DFT results

The (001) surface of pyrite-type PtP2 (Pa-3) (8.6 Å film) was studied in DFT (PBEsol), where its E_surf equals 1.68 J/m².

AgTi2 (110) (#139) (slab thickness = 8.1 Å) was studied in LDA (VWN) (remark: doubtful: it includes the strain energy of another functional's geometry), where its E_surf equals 2.18 J/m².

YLa (10-10) (#166) (slab thickness = 6.4 Å) was studied in PET-OMat-S (machine-learned potential), where its E_surf equals 0.77 J/m².

Within DFT (PBE), the (010) surface of CuGaSSe (Cc) (7.8 Å film) is found to have an E_surf of 0.34 J/m².

NiPtGeSi (110) (#25) (slab thickness = 7.1 Å) was studied in PET-OMat-S (machine-learned potential), where its E_surf equals 0.55 J/m².

HfScSi (10-10) (#194) (slab thickness = 12.1 Å) was studied in PET-OMat-S (machine-learned potential), where its E_surf equals 1.51 J/m².

Within DFT (PBE), AlGaIn2P4 (11-20) (#156) (slab thickness = 4.0 Å) is found to have an E_surf of 0.48 J/m².

anti-NiAs-type niobium nitride (10-10) (slab thickness = 7.7 Å) was studied in DFT (PBE), where its E_surf equals 2.17 J/m².

The (100) surface of Co2GeSi (P21) (8.9 Å film) was studied in DFT-LDA, where its E_surf equals 1.96 J/m².

Al2GaP3 (11-20) (#156) (slab thickness = 5.8 Å) was studied in DFT (PBEsol), where its E_surf equals 1.01 J/m².

The (0001) surface of Mn3Ir (P63/mmc) (6.1 Å film) was studied in DFT (PBE) (remark: doubtful), where its E_surf equals 2.82 J/m².

Within PW91, the (010) surface of Ca2Ge2Se3Te3 (Cm) (7.2 Å film) (remark: doubtful: it includes the strain energy of another functional's geometry) is found to have an E_surf of 0.19 J/m².

Within DFT-LDA, CoRh (11-20) (#187) (slab thickness = 7.9 Å) (remark: doubtful: it includes the strain energy of another functional's geometry) is found to have an E_surf of 3.20 J/m².

The (11-20) surface of HfMoCN (P3m1) (8.9 Å film) was studied in PET-OMat-S (machine-learned potential), where its E_surf equals 2.45 J/m².

The (11-20) surface of K4ZnAs2 (R-3m) (5.7 Å film) was studied in PBEsol+D3(BJ) (remark: doubtful: it includes the strain energy of another functional's geometry), where its E_surf equals 0.45 J/m².

chalcopyrite copper indium diselenide (110) (slab thickness = 4.2 Å) was studied in PET-OMAD-S (machine-learned potential), where its E_surf equals 0.34 J/m².

TlMoCs2F6 (110) (#225) (slab thickness = 6.8 Å) was studied in DFT-LDA (remark: doubtful: it includes the strain energy of another functional's geometry), where its E_surf equals 0.30 J/m².

Within PET-OMat-S (machine-learned potential), delafossite CoPtO2 (11-20) (slab thickness = 5.6 Å) is found to have an E_surf of 1.42 J/m².

Within DFT (PBE), HfGeTe4 (110) (#36) (slab thickness = 7.7 Å) is found to have an E_surf of 0.49 J/m².

Within DFT (PBEsol), NiRuGe4 (11-20) (#166) (slab thickness = 8.1 Å) is found to have an E_surf of 1.14 J/m².

Within DFT (r2SCAN), the (010) surface of MgCd3O4 (Amm2) (4.3 Å film) is found to have an E_surf of 2.30 J/m².

Within DFT (PBEsol), Ta2HfSi6 (001) (#21) (slab thickness = 13.3 Å) is found to have an E_surf of 2.60 J/m².

The (100) surface of RuNiAl3 (I4mm) (7.6 Å film) was studied in DFT (PBEsol), where its E_surf equals 2.52 J/m².

Experiment gives Pd (fcc, Fm-3m) a mean surface energy of 2.1 J/m². Within EAM (force field), fcc palladium (111) (slab thickness = 17.9 Å) is found to have an E_surf of 1.51 J/m².